{"compound": "V2S3Se", "space_group": "P3m1", "system": "Te substituting for S (site 3 of 3), 1 in 12", "method": "r²SCAN+rVV10", "D(E) averaged from about 0.4 eV below to about 0.4 eV above EF [states/eV per atom]": 0.214, "spin polarisation in the vicinity of the Fermi level [%]": -24.16, "total spin magnetic moment of the cell [Bohr magnetons]": 7.569, "maximum local spin moment [Bohr magnetons]": 1.043}